Within r²SCAN, ZrRhIr (P63/mmc) is found to have a plasma energy of 4.34 eV, a Fermi velocity v_F (rms) of 4.32 ×10⁵ m/s, an interconnect figure of merit ρλ of 12.9 ×10⁻¹⁶ Ω m², an ω_p,min of 3.73 eV, a maximum plasma energy ħω_p of 5.36 eV and a resistivity × MFP along the best axis of 8.77 ×10⁻¹⁶ Ω m².
Within r²SCAN, Sc4Cu3Au2 (C2/m) is found to have a plasma energy of 3.59 eV, a Fermi velocity v_F (rms) of 3.94 ×10⁵ m/s, an interconnect figure of merit ρλ of 16.2 ×10⁻¹⁶ Ω m², an ω_p,min of 3.19 eV, a maximum plasma energy ħω_p of 4.14 eV and a resistivity × MFP along the best axis of 12.4 ×10⁻¹⁶ Ω m².
Within r²SCAN, PSe5Zr4 (#12) is found to have a plasma energy of 2.69 eV, a Fermi velocity v_F (rms) of 4.19 ×10⁵ m/s, an interconnect figure of merit ρλ of 31.4 ×10⁻¹⁶ Ω m², an ω_p,min of 1.49 eV, a maximum plasma energy ħω_p of 3.58 eV and a resistivity × MFP along the best axis of 19.4 ×10⁻¹⁶ Ω m².
Al4Pd3Y2Zn (#115) was studied in r²SCAN, where its plasma energy equals 5.08 eV, its Fermi velocity v_F (rms) equals 5.45 ×10⁵ m/s, its interconnect figure of merit ρλ equals 11.1 ×10⁻¹⁶ Ω m², its ω_p,min equals 3.56 eV, its maximum plasma energy ħω_p equals 5.69 eV and its resistivity × MFP along the best axis equals 8.82 ×10⁻¹⁶ Ω m².
Ag4In3Sr2Zn (#115) was studied in r²SCAN, where its plasma energy equals 5.22 eV, its Fermi velocity v_F (rms) equals 6.84 ×10⁵ m/s, its interconnect figure of merit ρλ equals 13.3 ×10⁻¹⁶ Ω m², its ω_p,min equals 4.34 eV, its maximum plasma energy ħω_p equals 5.61 eV and its resistivity × MFP along the best axis equals 11.2 ×10⁻¹⁶ Ω m².
Al5La2Zn3 (#115) was studied in r²SCAN, where its plasma energy equals 3.14 eV, its Fermi velocity v_F (rms) equals 5.95 ×10⁵ m/s, its interconnect figure of merit ρλ equals 31.3 ×10⁻¹⁶ Ω m², its ω_p,min equals 2.40 eV, its maximum plasma energy ħω_p equals 3.46 eV and its resistivity × MFP along the best axis equals 26.8 ×10⁻¹⁶ Ω m².
YTaRu2 (Fm-3m) was studied in r²SCAN, where its plasma energy equals 2.62 eV, its Fermi velocity v_F (rms) equals 5.60 ×10⁵ m/s and its interconnect figure of merit ρλ equals 42.0 ×10⁻¹⁶ Ω m².
Ag2BaGe2 (#139) was studied in r²SCAN, where its plasma energy equals 5.16 eV, its Fermi velocity v_F (rms) equals 8.17 ×10⁵ m/s, its interconnect figure of merit ρλ equals 15.4 ×10⁻¹⁶ Ω m², its ω_p,min equals 4.63 eV, its maximum plasma energy ħω_p equals 6.07 eV and its resistivity × MFP along the best axis equals 11.6 ×10⁻¹⁶ Ω m².
Within r²SCAN, FeNi2Ir (Pmmn) is found to have a plasma energy of 4.24 eV, a Fermi velocity v_F (rms) of 4.69 ×10⁵ m/s, an interconnect figure of merit ρλ of 14.2 ×10⁻¹⁶ Ω m², an ω_p,min of 4.16 eV, a maximum plasma energy ħω_p of 4.30 eV and a resistivity × MFP along the best axis of 12.7 ×10⁻¹⁶ Ω m².
Within r²SCAN, As3Ca2Rh4Sb (#115) is found to have a plasma energy of 3.50 eV, a Fermi velocity v_F (rms) of 4.18 ×10⁵ m/s, an interconnect figure of merit ρλ of 17.9 ×10⁻¹⁶ Ω m², an ω_p,min of 1.87 eV, a maximum plasma energy ħω_p of 4.07 eV and a resistivity × MFP along the best axis of 13.4 ×10⁻¹⁶ Ω m².
SrRhSb2 (Cmcm) was studied in r2SCAN+rVV10, where its plasma energy equals 3.66 eV, its Fermi velocity v_F (rms) equals 5.04 ×10⁵ m/s, its interconnect figure of merit ρλ equals 20.6 ×10⁻¹⁶ Ω m², its ω_p,min equals 2.40 eV, its maximum plasma energy ħω_p equals 4.52 eV and its resistivity × MFP along the best axis equals 15.4 ×10⁻¹⁶ Ω m².
Within r²SCAN, Sr2Ca2Mg3 (Cmmm) is found to have a plasma energy of 4.25 eV, a Fermi velocity v_F (rms) of 5.65 ×10⁵ m/s, an interconnect figure of merit ρλ of 16.9 ×10⁻¹⁶ Ω m², an ω_p,min of 4.17 eV, a maximum plasma energy ħω_p of 4.31 eV and a resistivity × MFP along the best axis of 16.6 ×10⁻¹⁶ Ω m².
Within r²SCAN, SrIrIn (C2/m) is found to have a plasma energy of 3.75 eV, a Fermi velocity v_F (rms) of 4.47 ×10⁵ m/s, an interconnect figure of merit ρλ of 16.9 ×10⁻¹⁶ Ω m², an ω_p,min of 2.37 eV, a maximum plasma energy ħω_p of 4.67 eV and a resistivity × MFP along the best axis of 10.8 ×10⁻¹⁶ Ω m².
MoPd4V (#123) was studied in r²SCAN, where its plasma energy equals 4.69 eV, its Fermi velocity v_F (rms) equals 4.51 ×10⁵ m/s, its interconnect figure of merit ρλ equals 11.2 ×10⁻¹⁶ Ω m², its ω_p,min equals 2.81 eV, its maximum plasma energy ħω_p equals 5.39 eV and its resistivity × MFP along the best axis equals 8.62 ×10⁻¹⁶ Ω m².
Within r²SCAN, CTaTi (#12) is found to have a plasma energy of 4.21 eV, a Fermi velocity v_F (rms) of 4.41 ×10⁵ m/s, an interconnect figure of merit ρλ of 12.6 ×10⁻¹⁶ Ω m², an ω_p,min of 3.40 eV, a maximum plasma energy ħω_p of 5.24 eV and a resistivity × MFP along the best axis of 8.12 ×10⁻¹⁶ Ω m².
Nb4VW3 (#47) was studied in r²SCAN, where its plasma energy equals 5.21 eV, its Fermi velocity v_F (rms) equals 4.53 ×10⁵ m/s, its interconnect figure of merit ρλ equals 9.25 ×10⁻¹⁶ Ω m², its ω_p,min equals 4.19 eV, its maximum plasma energy ħω_p equals 6.21 eV and its resistivity × MFP along the best axis equals 6.89 ×10⁻¹⁶ Ω m².
Within r²SCAN, HfInTi4 (#65) is found to have a plasma energy of 2.30 eV, a Fermi velocity v_F (rms) of 2.06 ×10⁵ m/s, an interconnect figure of merit ρλ of 20.9 ×10⁻¹⁶ Ω m², an ω_p,min of 1.75 eV, a maximum plasma energy ħω_p of 2.59 eV and a resistivity × MFP along the best axis of 16.0 ×10⁻¹⁶ Ω m².
GeRuSc2 (#123) was studied in r²SCAN, where its plasma energy equals 4.73 eV, its Fermi velocity v_F (rms) equals 7.02 ×10⁵ m/s, its interconnect figure of merit ρλ equals 16.0 ×10⁻¹⁶ Ω m², its ω_p,min equals 3.93 eV, its maximum plasma energy ħω_p equals 6.03 eV and its resistivity × MFP along the best axis equals 10.2 ×10⁻¹⁶ Ω m².
La2Sc2Sn2O (I4/mmm) was studied in r²SCAN, where its plasma energy equals 1.94 eV, its Fermi velocity v_F (rms) equals 3.33 ×10⁵ m/s, its interconnect figure of merit ρλ equals 46.0 ×10⁻¹⁶ Ω m², its ω_p,min equals 1.49 eV, its maximum plasma energy ħω_p equals 2.13 eV and its resistivity × MFP along the best axis equals 39.5 ×10⁻¹⁶ Ω m².
AsCuSiZr (#129) was studied in r²SCAN, where its plasma energy equals 3.34 eV, its Fermi velocity v_F (rms) equals 6.81 ×10⁵ m/s, its interconnect figure of merit ρλ equals 31.5 ×10⁻¹⁶ Ω m², its ω_p,min equals 2.09 eV, its maximum plasma energy ħω_p equals 3.81 eV and its resistivity × MFP along the best axis equals 25.3 ×10⁻¹⁶ Ω m².
La2Mg2Zn15 (R-3m) was studied in r²SCAN, where its plasma energy equals 3.86 eV, its Fermi velocity v_F (rms) equals 6.37 ×10⁵ m/s, its interconnect figure of merit ρλ equals 22.2 ×10⁻¹⁶ Ω m², its ω_p,min equals 3.76 eV, its maximum plasma energy ħω_p equals 4.05 eV and its resistivity × MFP along the best axis equals 21.4 ×10⁻¹⁶ Ω m².
LaMn5P3 (Cmcm) was studied in r²SCAN, where its plasma energy equals 1.53 eV, its Fermi velocity v_F (rms) equals 1.80 ×10⁵ m/s, its interconnect figure of merit ρλ equals 40.7 ×10⁻¹⁶ Ω m², its ω_p,min equals 1.18 eV, its maximum plasma energy ħω_p equals 1.92 eV and its resistivity × MFP along the best axis equals 27.3 ×10⁻¹⁶ Ω m².
Within r²SCAN, La4PdRh2 (#122) is found to have a plasma energy of 1.47 eV, a Fermi velocity v_F (rms) of 3.79 ×10⁵ m/s, an interconnect figure of merit ρλ of 94.1 ×10⁻¹⁶ Ω m², an ω_p,min of 1.38 eV, a maximum plasma energy ħω_p of 1.52 eV and a resistivity × MFP along the best axis of 91.8 ×10⁻¹⁶ Ω m².
Within r²SCAN, Ti2Mn2C3 (C2/m) is found to have a plasma energy of 0.82 eV, a Fermi velocity v_F (rms) of 2.21 ×10⁵ m/s, an interconnect figure of merit ρλ of 177 ×10⁻¹⁶ Ω m², an ω_p,min of 0.63 eV, a maximum plasma energy ħω_p of 0.95 eV and a resistivity × MFP along the best axis of 135 ×10⁻¹⁶ Ω m².